Computed values

Formula  Case  Theory  Remark  Result
bare Ru(0001)  reaction Ru(EtCp)(dmpd) → C14H19Ru* + H* (by C-H scission; Ru(EtCp)(dmpd) = (2,4-dimethylpentadienyl)(ethylcyclopentadienyl)ruthenium) at a full inhibitor layer of butanethiol (bound by BuSH → C4H9S* + ½ H2; 5.7 per nm²), less one molecule per cell,, 1.57 nm² cell  r²SCAN+rVV10  -  Bader charge of the reacting Ru atom at the transition state 0.14 e; Bader charge of the reacting C atom at the transition state -0.17 e; Bader charge of the reacting H atom at the transition state -0.08 e
W(110) (clean surface)  reaction RuCp2 → Ru(C5H5)* + C5H5* (RuCp2 = bis(cyclopentadienyl)ruthenium), 1.13 nm² surface unit cell  r²SCAN+rVV10  crowded by its periodic images  Bader charge of the reacting Ru atom at the transition state -0.17 e
α-cristobalite SiO2(101) with single silanols (one OH per surface Si) at 4.9 per nm²  reaction O-Ru(EtCp)* + H2 → O-RuH* + EtCpH (co-reactant's ligand exchange; following O-H* + Ru(EtCp)(dmpd) → O-Ru(EtCp)* + Hdmpd; the grafted Ru is bonded to one O and one OH of the surface; dmpd = 2,4-dimethylpentadienyl), surface cell area 1.63 nm²  r²SCAN+rVV10  the reference surface relaxed to a lower form; the saddle covers only part of the step  Bader charge of the reacting Ru atom at the transition state 0.90 e
model ruthenium native oxide, disordered RuO2 on Ru(0001), OH density 3.8 per nm²  reaction HfCl4 → HfCl3* + Cl* at a full inhibitor layer of (dimethylamino)trimethylsilane (bound by SiMe3(NMe2) + H* → SiC3H9* + C2H7N; 2.5 per nm²), less one molecule per cell,, 1.57 nm² surface unit cell  r²SCAN+rVV10  one patch of a glass that a learned potential made  Bader charge of the reacting Ru atom at the transition state 1.18 e; Bader charge of the reacting O atom at the transition state -1.06 e; Bader charge of the reacting Hf atom at the transition state 2.51 e; Bader charge of the reacting Cl atom at the transition state -0.49 e
Mo(110) (clean surface)  reaction Ru(tmm)(CO)3 → Ru(tmm)(CO)2* + CO* (Ru(tmm)(CO)3 = tricarbonyl(trimethylenemethane)ruthenium), 1.12 nm² surface unit cell  r²SCAN+rVV10  -  Bader charge of the reacting Ru atom at the transition state 0.35 e; Bader charge of the reacting C atom at the transition state 0.17 e
RuAl(110) bearing 4.0 F per nm² on the terrace  etch step *AlF + *F → AlF2(g) (the Al is an adatom, and takes F from the terrace), surface unit cell of 1.00 nm²  r²SCAN+rVV10  r2SCAN+rVV10's magnetism here may be an artefact  Bader charge of the reacting Ru atom at the transition state -1.70 e; Bader charge of the reacting Al atom at the transition state 2.00 e; Bader charge of the reacting F atom at the transition state -0.89 e